First-principles data

Compound, Symmetry, Case, observed, Method, Remark, Result
Au6As2O6SeS, "R3, #146", -, -, r2SCAN, doubtful, mean electron mass 0.66 electron masses
ZnAgNaSiTe4, "I-4, #82", -, -, r2SCAN, without LO-TO splitting, top optical phonon 348 cm⁻¹
CsNO3, "Pmmn, #59", under biaxial strain of +1% in the (100) plane, "unstrained CsNO3 (hexagonal, P31): refractive index = 1.55", r2SCAN, -, lowest optical phonon at the zone centre (negative if imaginary) 43.84 cm⁻¹; mean electronic relative permittivity 2.385; long-wavelength refractive index (mean over directions) 1.544
Ta4Nb3, P6/mmm, -, -, r2SCAN, -, volume 18 Å³ per atom
ordered In0.5Ga0.5Se0.5S0.5, "Pm, #6", -, -, HLE16, -, mean electron mass 0.75 electron masses
In3Ga4P6As, R3m, -, -, HSE06, -, calculated band gap 1.5 eV
Be2ZnAs2, P3m1, -, -, PBEsol, -, lowest optical phonon at the zone centre (negative if imaginary) 30.82 cm⁻¹
GaMoTi2, "P4/mmm, #123", -, -, PET-OMat-S (machine-learned potential), -, lowest optical phonon at the zone centre (negative if imaginary) 161.5 cm⁻¹
VTiCSi, "P-3m1, #164", -, -, rVV10, -, density of states within about 0.2 eV of the Fermi level 0.454 states/eV per atom
ordered NaBr0.5I0.5, "R-3m, #166", -, -, PBEsol, -, calculated smallest direct gap 3.243 eV
Cu3Au2, "R-3m, #166", -, -, EAM (force field), -, volume 15 Å³ per atom
AlKSe2, "I-42d, #122", -, -, HSE06, -, calculated band gap 3.7 eV
Pt5Co, "P-62m, #189", -, -, PBEsol, -, calculated band gap 0.0 eV
ErSr3Mg8, "P-4m2, #115", -, -, r²SCAN+SOC, doubtful, density of states within about 0.4 eV of the Fermi level 0.855 states/eV per atom
TiMgN2, "R-3m, #166", -, -, revM06, -, calculated band gap 3.0 eV
Hf2S, "P63/mmc, #194", "+1.5% biaxial strain in (0001), no Poisson relaxation", -, MACE-MPA-0 (machine-learned potential), without LO-TO splitting, top optical phonon 273 cm⁻¹
MoRuAl, I4mm, -, -, LDA, -, energy of formation -0.4 eV per atom
Hf3MgP4, "Pm-3m, #221", -, -, PBEsol, -, calculated band gap 0.0 eV
RhLiNa2H6, "P-3m1, #164", -, -, PET-OMat-S (machine-learned potential), -, energy of formation -0.4 eV per atom
Sc2HfC2, Immm, -, -, r2SCAN, -, volume 15 Å³ per atom
ScCsS2, "C2/c, #15", -, -, r²SCAN+SOC, -, mean electron mass 1.46 electron masses
Sr2Cu2GeSi, P4mm, -, -, HISS, -, density of states within about 0.2 eV of the Fermi level 0.382 states/eV per atom
CuRh2Zr3, "P4/mmm, #123", -, -, PBEsol, -, density of states within about 0.4 eV of the Fermi level 0.846 states/eV per atom; highest zone-centre vibration of the computed cell 218.8 cm⁻¹
ordered CdS0.6Te0.4, "Imm2, #44", -, -, HSEsol, -, calculated smallest direct gap 0.984 eV